DFT results

Compound  Space group  Method  Remark  Result
CsRbSe (cesium rubidium selenide)  P4/nmm  SevenNet-0 (machine-learned potential)  -  elastic constant C44 4.29 GPa; Poisson's ratio (Hill average) 0.328; longitudinal speed of sound in a polycrystal 2.430 km/s; transverse speed of sound in a polycrystal 1.229 km/s; elastic Debye temperature 112.8 K
AgCd<sub>2</sub>AlSe<sub>4</sub> (silver cadmium aluminum selenide)  I-42m  PET-MAD-S 1.6 (machine-learned potential)  -  elastic constant C44 23.16 GPa; Poisson's ratio (Hill average) 0.355; longitudinal speed of sound in a polycrystal 3.728 km/s; transverse speed of sound in a polycrystal 1.769 km/s; elastic Debye temperature 198.4 K
MnCo<sub>4</sub>Ga<sub>5</sub> intermetallic  P4/mmm  MACE-MPA-0 (machine-learned potential)  -  elastic constant C44 96.11 GPa; Poisson's ratio (Hill average) 0.298; longitudinal speed of sound in a polycrystal 5.216 km/s; transverse speed of sound in a polycrystal 2.796 km/s; elastic Debye temperature 402.5 K
Ir2Rh3Co5  P3m1  MACE-MPA-0 (machine-learned potential)  -  elastic constant C44 91.31 GPa; Poisson's ratio (Hill average) 0.300
Mn<sub>2</sub>GeSe<sub>4</sub>  I-42m  SevenNet-0 (machine-learned potential)  not the ground state  elastic constant C44 17.29 GPa; Poisson's ratio (Hill average) 0.297; longitudinal speed of sound in a polycrystal 3.113 km/s; transverse speed of sound in a polycrystal 1.672 km/s; elastic Debye temperature 184.7 K
ZrTa<sub>2</sub>NbN<sub>4</sub> (zirconium tantalum niobium nitride)  P4mm  PET-MAD-S 1.6 (machine-learned potential)  -  elastic constant C44 30.42 GPa; Poisson's ratio (Hill average) 0.352; longitudinal speed of sound in a polycrystal 5.772 km/s; transverse speed of sound in a polycrystal 2.755 km/s; elastic Debye temperature 414.4 K
YScCSe  P63mc  PET-OMat-S (machine-learned potential)  -  elastic constant C44 72.21 GPa; Poisson's ratio (Hill average) 0.222; longitudinal speed of sound in a polycrystal 6.240 km/s; transverse speed of sound in a polycrystal 3.731 km/s; elastic Debye temperature 465.5 K
YCu<sub>4</sub>Zn<sub>2</sub> intermetallic  I4/mmm  PET-MAD-S 1.6 (machine-learned potential)  -  elastic constant C44 33.42 GPa; Poisson's ratio (Hill average) 0.322; longitudinal speed of sound in a polycrystal 4.452 km/s; transverse speed of sound in a polycrystal 2.282 km/s; elastic Debye temperature 312.4 K
ordered In<sub>0.2</sub>Ga<sub>0.8</sub>As<sub>0.2</sub>Sb<sub>0.8</sub>  R3m  PET-OMat-S (machine-learned potential)  -  elastic constant C44 23.55 GPa; Poisson's ratio (Hill average) 0.255; Vickers hardness (empirical estimate) 3.878 GPa; longitudinal speed of sound in a polycrystal 3.843 km/s; transverse speed of sound in a polycrystal 2.205 km/s; elastic Debye temperature 234.6 K
Pb<sub>3</sub>CdS<sub>2</sub>Se<sub>2</sub>  R-3m  PET-OMat-S (machine-learned potential)  -  elastic constant C44 23.93 GPa; Poisson's ratio (Hill average) 0.354; longitudinal speed of sound in a polycrystal 3.170 km/s; transverse speed of sound in a polycrystal 1.508 km/s; elastic Debye temperature 168.8 K
Mg2Pd  I4/mcm  DFT-PBEsol  -  elastic constant C44 27.61 GPa; Poisson's ratio (Hill average) 0.304; longitudinal speed of sound in a polycrystal 4.769 km/s; transverse speed of sound in a polycrystal 2.529 km/s; elastic Debye temperature 317.1 K
Ir<sub>2</sub>CoPt intermetallic  P4mm  PET-OMat-S (machine-learned potential)  -  elastic constant C44 159.3 GPa; Poisson's ratio (Hill average) 0.248; longitudinal speed of sound in a polycrystal 4.690 km/s; transverse speed of sound in a polycrystal 2.715 km/s; elastic Debye temperature 372.9 K
Sc<sub>3</sub>SiN  P4/mbm  PET-OMAD-S (machine-learned potential)  -  elastic constant C44 61.45 GPa; Poisson's ratio (Hill average) 0.255; longitudinal speed of sound in a polycrystal 7.544 km/s; transverse speed of sound in a polycrystal 4.326 km/s; elastic Debye temperature 570.0 K
Mg2PtAl  P63/mmc  PET-OMAD-S (machine-learned potential)  -  elastic constant C44 45.12 GPa; Poisson's ratio (Hill average) 0.279; longitudinal speed of sound in a polycrystal 4.906 km/s; transverse speed of sound in a polycrystal 2.718 km/s; elastic Debye temperature 346.8 K
Nb<sub>2</sub>Mn<sub>3</sub>Si (niobium manganese silicide)  P6<sub>3</sub>/mmc  PET-OMat-S (machine-learned potential)  -  elastic constant C44 86.16 GPa; highest zone-centre vibration of the computed cell 414.8 cm⁻¹; Poisson's ratio (Hill average) 0.288; longitudinal speed of sound in a polycrystal 6.101 km/s; transverse speed of sound in a polycrystal 3.326 km/s; elastic Debye temperature 465.1 K
ordered Mg<sub>0.5</sub>Zn<sub>0.5</sub>Ag  P4/mmm  PET-OMat-S (machine-learned potential)  -  elastic constant C44 48.05 GPa; Poisson's ratio (Hill average) 0.369; longitudinal speed of sound in a polycrystal 3.648 km/s; transverse speed of sound in a polycrystal 1.664 km/s; elastic Debye temperature 215.9 K
Pb2Sn2SSe3  P4mm  DFT-PBEsol  -  elastic constant C44 16.19 GPa; Poisson's ratio (Hill average) 0.257; longitudinal speed of sound in a polycrystal 3.563 km/s; transverse speed of sound in a polycrystal 2.038 km/s; elastic Debye temperature 225.5 K
Co<sub>5</sub>Pt<sub>3</sub>Pd<sub>2</sub> intermetallic  P4/mmm  PET-OMat-S (machine-learned potential)  -  elastic constant C44 111.2 GPa; Poisson's ratio (Hill average) 0.250
Ta4IrCo  P4/mcc  PET-OMat-S (machine-learned potential)  -  elastic constant C44 71.21 GPa; Poisson's ratio (Hill average) 0.357; longitudinal speed of sound in a polycrystal 4.416 km/s; transverse speed of sound in a polycrystal 2.081 km/s; elastic Debye temperature 273.2 K
TaMo2CN2  P-6m2  SevenNet-0 (machine-learned potential)  -  elastic constant C44 93.23 GPa; Poisson's ratio (Hill average) 0.355; longitudinal speed of sound in a polycrystal 7.218 km/s; transverse speed of sound in a polycrystal 3.418 km/s; elastic Debye temperature 521.0 K
ZrTiSn  P-62m  MACE-MPA-0 (machine-learned potential)  -  elastic constant C44 73.77 GPa; Poisson's ratio (Hill average) 0.313; longitudinal speed of sound in a polycrystal 5.017 km/s; transverse speed of sound in a polycrystal 2.617 km/s; elastic Debye temperature 316.8 K
ZrTi<sub>2</sub>In<sub>5</sub> intermetallic  I4/mmm  PET-OMat-S (machine-learned potential)  -  elastic constant C44 49.65 GPa; Poisson's ratio (Hill average) 0.274; longitudinal speed of sound in a polycrystal 4.280 km/s; transverse speed of sound in a polycrystal 2.388 km/s; elastic Debye temperature 286.7 K
ordered CsMg<sub>0.5</sub>Cd<sub>0.5</sub>Sb  P-4m2  PET-OMat-S (machine-learned potential)  -  elastic constant C44 8.61 GPa; Poisson's ratio (Hill average) 0.224; longitudinal speed of sound in a polycrystal 2.568 km/s; transverse speed of sound in a polycrystal 1.532 km/s; elastic Debye temperature 150.4 K
BaCuS<sub>2</sub> (barium copper sulfide)  P4/mmm  SevenNet-0 (machine-learned potential)  -  elastic constant C44 20.89 GPa; Poisson's ratio (Hill average) 0.319; longitudinal speed of sound in a polycrystal 4.159 km/s; transverse speed of sound in a polycrystal 2.143 km/s; elastic Debye temperature 245.4 K